Relaxed structures from a DFT study of interstitial C near the interface of SiO2 on 4H-SiC(1-100)

They can include metastable forms and reference structures, such as a clean host or a free molecule. Learned potentials proposed many of the starting structures, and made any amorphous part.

A periodic cell (C161H8O138Si224, charge +1, net moment 1 μB), relaxed in HSE06:
531
Lattice="12.3112 10.0772 0 -12.3112 10.0772 0 -0.1149 0.7693 25.09" pbc="T T T"
Si -4.685 5.167 0.195
Si 4.53 5.279 0.186
C -4.544 7.071 0.204
C 7.773 7.07 0.208
C -7.702 7.193 0.165
C 4.612 7.192 0.167
H -9.278 10.027 0.188
H 3.043 10.024 0.18
Si -4.679 15.242 0.203
Si 4.531 15.359 0.186
Si 1.481 5.291 0.325
C 1.494 7.181 0.251
Si 1.483 15.366 0.324
C 1.491 17.256 0.252
Si -1.563 5.142 0.368
C -1.567 7.034 0.38
Si -1.559 15.221 0.374
C -1.562 17.113 0.39
Si 3.026 2.784 1.132
C -3.16 4.539 1.143
Si -9.254 7.76 1.139
Si -6.144 7.771 1.06
Si 3.061 7.76 1.138
Si 6.172 7.77 1.06
Si -6.217 12.768 1.147
Si 3.032 12.862 1.125
C -3.156 14.617 1.148
C -6.234 14.654 1.061
C 6.078 14.654 1.062
Si -0.016 2.644 1.172
Si -3.126 2.694 1.243
C -0.01 4.532 1.186
C 3.036 4.676 1.195
Si -3.097 7.755 1.207
Si -0.029 7.757 1.192
Si 9.217 7.755 1.214
C -9.269 9.628 1.211
C -0.076 9.636 1.204
C 3.047 9.628 1.205
C -6.145 9.654 1.172
C -3.121 9.651 1.192
C 6.172 9.654 1.173
C 9.193 9.651 1.2
Si -0.014 12.724 1.166
Si -3.127 12.772 1.237
Si 6.1 12.769 1.15
C -0.006 14.61 1.189
C 3.038 14.754 1.194
Si -0.026 17.834 1.202
C -0.076 19.711 1.213
C 1.529 2.085 2.042
Si -7.72 10.279 2.03
Si 1.501 10.27 2.041
Si 4.597 10.279 2.026
C -7.762 12.178 2.012
C 1.533 12.163 2.032
C 4.553 12.178 2.01
C -1.568 2.078 2.086
Si -10.812 10.269 2.054
Si -4.649 10.266 2.096
Si -1.59 10.261 2.098
Si 7.665 10.266 2.104
Si 10.723 10.261 2.111
C -4.681 12.162 2.072
C -1.567 12.155 2.077
C 7.633 12.162 2.083
Si -6.202 5.217 2.88
Si -3.135 5.209 2.924
Si 6.107 5.217 2.879
C -6.165 7.116 2.86
C 3.053 7.137 2.925
C 6.15 7.116 2.86
Si -3.134 15.288 2.926
C 3.052 17.215 2.928
Si -0.031 5.197 2.955
Si 3.042 5.25 2.954
C -3.109 7.105 2.957
C -0.028 7.098 2.95
Si -0.028 15.277 2.957
Si 3.045 15.328 2.954
C -3.106 17.184 2.964
C -0.026 17.176 2.96
Si -1.573 2.701 3.843
Si 1.509 2.704 3.821
C -4.671 4.593 3.811
C -1.588 4.588 3.823
C 1.508 4.594 3.847
C 4.582 4.599 3.809
Si -4.653 7.733 3.815
Si -1.569 7.729 3.836
Si 1.511 7.745 3.822
Si 7.66 7.735 3.82
Si -7.71 7.752 3.787
Si 4.604 7.751 3.782
C -10.815 9.633 3.833
C -7.721 9.639 3.812
C 1.499 9.633 3.818
C 4.596 9.639 3.805
Si -7.746 12.785 3.8
Si -4.668 12.783 3.826
Si -1.573 12.78 3.832
Si 1.514 12.784 3.811
Si 4.571 12.787 3.798
Si 7.648 12.782 3.839
C -4.673 14.671 3.807
C -1.586 14.667 3.822
C 1.512 14.672 3.847
C 4.585 14.677 3.811
Si -1.567 17.808 3.847
Si 1.512 17.823 3.833
C -4.65 9.621 3.851
C -1.582 9.618 3.852
C 7.665 9.623 3.86
C 10.732 9.619 3.868
Si -0.036 0.183 4.73
C -0.034 2.079 4.717
Si -9.268 10.26 4.704
Si -6.194 10.263 4.71
Si -3.116 10.257 4.726
Si -0.037 10.261 4.704
Si 3.048 10.261 4.685
Si 6.119 10.264 4.712
Si 9.199 10.258 4.744
C -9.272 12.156 4.704
C -6.206 12.157 4.692
C -3.121 12.155 4.705
C -0.03 12.158 4.702
C 3.043 12.157 4.695
C 6.106 12.157 4.7
C 9.196 12.155 4.727
Si -4.66 5.224 5.59
Si -1.584 5.221 5.597
Si 1.497 5.223 5.616
Si 4.579 5.225 5.582
C -7.72 7.123 5.577
C -4.654 7.115 5.595
C -1.576 7.112 5.608
C 1.504 7.118 5.605
C 4.592 7.122 5.571
C 7.657 7.119 5.599
Si -4.665 15.304 5.585
Si -1.584 15.303 5.595
Si 1.501 15.304 5.616
Si 4.584 15.305 5.584
C -1.575 17.192 5.619
C 1.505 17.197 5.617
Si -0.044 2.703 6.486
C -3.116 4.592 6.487
C -0.053 4.593 6.498
C 3.043 4.593 6.495
Si -6.187 7.744 6.476
Si -3.115 7.738 6.486
Si -0.042 7.739 6.487
Si 3.052 7.739 6.468
Si 6.121 7.745 6.476
C -9.273 9.629 6.485
C -6.19 9.631 6.484
C -3.113 9.627 6.495
C -0.043 9.629 6.475
C 3.043 9.629 6.46
C 6.119 9.633 6.488
C 9.201 9.632 6.516
Si -9.28 12.779 6.471
Si -6.201 12.781 6.455
Si -3.123 12.784 6.467
Si -0.043 12.786 6.467
Si 3.038 12.786 6.459
Si 6.114 12.782 6.464
Si 9.201 12.78 6.497
C -6.204 14.669 6.466
C -3.12 14.673 6.477
C -0.051 14.673 6.494
C 3.047 14.674 6.494
C 6.111 14.668 6.472
Si -3.115 17.822 6.496
Si -0.041 17.819 6.505
Si 3.053 17.819 6.485
C -0.041 19.706 6.506
Si 1.499 10.263 7.323
Si 4.573 10.264 7.344
C -7.735 12.155 7.329
C -4.661 12.156 7.342
C 1.495 12.156 7.342
C 4.572 12.156 7.334
C -1.57 2.087 7.404
C 1.486 2.075 7.36
Si -10.814 10.258 7.379
Si -7.732 10.258 7.357
Si -4.651 10.263 7.364
Si -1.575 10.266 7.36
Si 7.657 10.264 7.377
Si 10.741 10.264 7.404
C -1.584 12.163 7.353
C 7.652 12.157 7.359
Si -6.207 15.304 8.23
Si 6.113 15.302 8.238
Si -3.114 5.224 8.264
Si -0.063 5.22 8.277
Si 3.04 5.219 8.276
C -6.177 7.115 8.25
C -3.112 7.117 8.267
C -0.052 7.115 8.272
C 3.051 7.115 8.257
C 6.123 7.12 8.251
Si -3.122 15.311 8.252
Si -0.063 15.304 8.271
Si 3.046 15.302 8.276
C -3.119 17.202 8.275
C -0.051 17.194 8.29
C 3.054 17.193 8.273
Si 1.474 2.69 9.126
C -4.666 4.594 9.103
C 1.474 4.581 9.144
Si -4.645 7.746 9.15
Si 1.501 7.735 9.115
Si 4.597 7.733 9.142
C -7.723 9.61 9.126
C -4.637 9.631 9.14
C -1.572 9.627 9.145
C 1.488 9.628 9.09
C 4.567 9.618 9.123
Si -7.734 12.783 9.078
Si -4.669 12.786 9.103
Si -1.603 12.797 9.118
Si 1.481 12.786 9.102
Si 4.575 12.79 9.085
Si 7.652 12.785 9.123
C -4.672 14.674 9.087
C 1.479 14.665 9.137
Si -1.569 2.711 9.191
C -1.595 4.607 9.218
C 4.592 4.601 9.169
Si -7.7 7.726 9.151
Si -1.59 7.739 9.168
Si 7.654 7.751 9.155
C -10.821 9.624 9.161
C 7.654 9.637 9.155
C 10.742 9.633 9.186
C -1.602 14.682 9.192
C 4.595 14.672 9.172
Si -1.594 17.82 9.189
Si 1.502 17.814 9.151
Si 3.019 10.26 9.937
C -9.271 12.122 9.912
C -6.215 12.146 9.948
C 3.037 12.14 9.946
Si -9.26 10.223 10.009
Si -6.189 10.262 9.987
Si -3.099 10.275 10.024
Si -0.034 10.286 9.962
Si 6.097 10.268 9.994
Si 9.198 10.273 10.049
C 6.089 12.148 9.958
C -3.133 12.156 9.991
C -0.067 12.169 9.989
C 9.184 12.157 10.022
C -0.025 2.093 10.117
Si -0.034 20.339 10.093
Si -4.67 5.235 10.848
Si -4.683 15.315 10.83
Si 1.465 5.22 10.906
C -7.657 7.097 10.947
C -4.63 7.135 10.938
C 1.502 7.108 10.887
C 4.613 7.15 10.944
C 7.648 7.138 10.939
Si 1.474 15.289 10.906
C 1.508 17.183 10.923
Si 4.621 5.234 10.979
Si -1.6 5.263 11.024
C -1.588 7.172 10.988
Si -1.607 15.312 11.003
Si 4.634 15.275 10.985
C -1.612 17.209 11.002
Si -9.287 12.774 11.608
C 3.015 4.591 11.738
Si 3.018 12.725 11.702
Si -6.26 12.758 11.695
Si 6.07 12.755 11.702
C -3.2 4.571 11.794
Si 3.026 7.712 11.767
Si -6.134 7.8 11.839
Si 0.006 7.761 11.777
Si 6.137 7.812 11.84
C -9.241 9.563 11.791
C 2.827 9.644 11.791
C -6.163 9.675 11.755
C -3.044 9.698 11.818
C 0.149 9.661 11.826
C 6.047 9.686 11.767
C 9.186 9.689 11.835
Si -3.13 12.761 11.757
Si -0.081 12.75 11.78
Si 9.204 12.763 11.791
C -6.122 14.634 11.839
C -3.207 14.638 11.765
C 3.001 14.613 11.757
Si -0.034 17.815 11.812
Si 3.092 17.766 11.772
Si -0.022 2.749 11.934
C -0.059 4.654 11.937
Si -3.129 7.823 11.864
C 6.2 14.623 11.859
C -0.042 14.653 11.903
Si -3.161 17.889 11.873
C -0.029 19.685 11.892
C 1.487 10.303 12.031
C 1.473 11.742 12.334
Si -7.718 10.281 12.644
Si 4.48 10.299 12.648
C -7.804 12.173 12.58
C -4.721 12.204 12.611
C 7.597 12.197 12.622
C -1.587 2.079 12.716
C 1.61 2.05 12.66
Si -10.746 10.218 12.693
Si -4.644 10.34 12.65
Si 7.603 10.333 12.663
C -1.596 12.154 12.666
C 4.527 12.181 12.657
Si -1.49 10.299 12.763
Si 10.744 10.28 12.793
O -3.628 4.95 13.149
O -3.625 15.022 13.116
O 3.208 6.949 13.218
O 3.218 16.985 13.223
O -0.04 7.132 13.287
O -0.042 17.108 13.294
Si 2.964 5.344 13.438
Si 2.988 15.39 13.439
O -5.903 7.51 13.47
O 6.362 7.52 13.466
O -3.32 7.581 13.495
Si -5.167 14.529 13.496
Si 7.147 14.523 13.532
O -3.363 17.646 13.503
Si 0.074 5.533 13.619
Si 0.088 15.514 13.601
H -1.659 2.464 13.742
H -1.605 12.588 13.674
O 2.128 2.523 13.938
O -4.997 12.918 13.85
O 7.31 12.906 13.856
H -7.673 9.833 14.05
H 4.46 9.762 14.022
Si -8.545 12.871 14.117
O 1.549 5.244 14.192
O -10.566 9.717 14.221
O -4.668 9.746 14.166
O 7.572 9.736 14.177
Si 1.448 11.518 14.23
O 1.567 15.188 14.169
O 3.989 4.423 14.302
Si -4.628 8.121 14.329
Si 7.643 8.111 14.334
O -1.364 9.783 14.316
Si 4.12 12.925 14.299
O 4.094 14.562 14.285
O 10.818 9.806 14.359
O 1.811 9.967 14.546
O 2.582 12.526 14.7
O -0.919 5.173 14.838
O -0.903 15.138 14.815
O -5.706 15.212 14.817
O 6.582 15.125 14.883
O -8.07 12.2 15.479
O 4.905 12.423 15.594
O 2.847 17.846 15.749
Si 1.799 19.095 15.674
O 2.896 7.808 15.786
O -4.61 7.874 15.923
O 7.677 7.852 15.926
Si 1.829 9.023 15.884
Si -1.058 9.407 15.879
Si -1.099 19.51 15.893
O 0.298 8.505 16.027
O 0.268 18.628 15.971
Si -0.882 4.743 16.401
Si -0.885 14.773 16.395
Si -6.129 15.25 16.372
Si 6.218 15.318 16.448
O -1.235 3.166 16.47
O 5.166 6.435 16.527
O -7.119 6.5 16.484
O -1.243 13.198 16.497
O -2.315 8.733 16.592
O -2.324 18.787 16.628
O -9.984 10.124 16.745
O -0.696 10.729 16.711
O 11.545 10.753 16.74
Si -8.26 7.573 16.837
Si 4.089 7.567 16.886
Si -8.041 12.941 16.919
O 2.338 10.039 17.047
O -6.748 13.882 16.968
O 3.036 3.88 17.116
O 0.572 4.961 17.107
O -4.645 5.343 17.077
O -7.638 9.073 17.089
O 4.737 9.061 17.145
Si 4.463 13.004 17.055
O 3.1 13.88 17.105
O 0.585 14.989 17.083
O -4.737 15.317 17.133
O -1.999 5.535 17.235
Si -3.763 8.397 17.242
Si 8.53 8.372 17.243
O -2.043 15.569 17.17
O 5.609 14.093 17.331
Si -0.566 2.07 17.455
Si -0.536 12.115 17.462
O 0.986 2.45 17.697
Si -8.679 10.183 17.717
O 1.02 12.498 17.657
Si 1.607 3.939 17.839
Si 1.655 13.983 17.805
Si 3.746 10.163 17.866
O -8.072 11.671 17.924
Si -3.402 5.588 18.029
O 7.798 9.647 17.977
O -4.491 9.674 17.971
O 4.331 11.668 17.965
Si -3.437 15.618 17.997
O 3.309 17.218 18.213
O -3.589 7.194 18.349
O 3.306 7.182 18.25
O -3.624 17.219 18.322
O -1.229 2.138 18.916
O -1.176 12.159 18.926
O -3.441 4.401 19.148
O -3.41 14.455 19.141
O -9.084 9.63 19.184
O 1.858 4.335 19.381
O 3.447 9.63 19.36
O 1.882 14.384 19.352
Si -4.266 10.225 19.516
Si 8.027 10.215 19.515
Si 3.422 8.023 19.634
Si -8.943 8.053 19.554
O -2.696 9.814 19.65
O 9.595 9.801 19.651
O -4.394 11.883 19.793
O 7.896 11.879 19.783
O 4.874 7.651 20.213
O -7.47 7.806 20.154
Si -3.716 13.343 20.313
Si 8.562 13.349 20.309
O -0.587 8.184 20.357
O -0.59 18.263 20.353
Si -1.012 2.18 20.52
O 2.112 7.671 20.477
O -5.276 9.334 20.477
O 7.014 9.321 20.475
Si -0.975 12.238 20.531
O 2.108 17.734 20.453
Si -1.615 9.388 20.77
Si 1.259 14.426 20.845
Si -1.621 19.467 20.761
Si 1.235 4.351 20.87
O 0.212 3.109 21.002
O 0.441 5.763 21.037
O 0.25 13.171 20.993
O 0.449 15.83 21.003
O -2.389 2.823 21.063
Si 0.644 7.37 21.072
Si -6.184 8.092 21.081
Si 6.154 8.06 21.107
O -0.752 10.731 21.083
O 11.539 10.745 21.055
O -2.351 12.893 21.057
Si 0.643 17.44 21.056
O -5.368 6.697 21.257
O 7.011 6.698 21.29
O -4.475 14.267 21.446
O 7.789 14.272 21.435
O 2.465 14.243 21.943
O 2.448 4.15 21.956
O -2.611 8.969 21.96
O 9.709 8.964 21.964
Si -4.509 5.656 22.172
Si -4.457 15.72 22.194
O -3.068 6.427 22.365
O -3.018 16.491 22.397
O -6.816 8.368 22.537
O 0.64 7.9 22.584
O 5.512 8.365 22.552
O 0.646 17.961 22.573
Si -2.927 7.889 23.084
O -9.376 8.975 23.139
O 2.944 8.973 23.138
Si -2.903 17.965 23.094
Si 2.745 4.51 23.505
Si 2.751 14.593 23.497
Si -7.837 8.938 23.626
Si 4.482 8.937 23.631
O -4.996 5.471 23.721
Si 1.413 8.795 23.661
O -11.556 10.292 23.702
O 0.767 10.302 23.704
O -4.969 15.533 23.733
Si 1.405 18.863 23.657
O 4.093 5.421 23.77
O -7.35 10.501 23.758
O 4.965 10.502 23.762
O 4.096 15.504 23.767
O 1.459 5.419 23.919
O -4.3 8.238 23.924
O 8.03 8.232 23.929
O -1.822 10.946 23.911
O 10.489 10.945 23.916
O -4.668 10.979 23.878
O 7.648 10.973 23.882
O 1.461 15.494 23.917
H -1.628 5.495 24.048
O -1.657 8.112 24.068
H -1.618 15.571 24.056
O -1.636 18.201 24.08
Si -0.333 1.03 24.584
O 2.857 3.264 24.579
Si -0.332 11.112 24.578
Si -6.143 11.198 24.57
Si 6.175 11.197 24.572
Si -3.245 11.284 24.618
Si 9.068 11.282 24.625
O 2.865 13.346 24.571
O -0.095 2.646 24.787
O -0.094 12.728 24.779
O -6.356 12.804 24.76
O 5.966 12.804 24.764
O -3.233 12.904 24.828
O 9.077 12.901 24.835
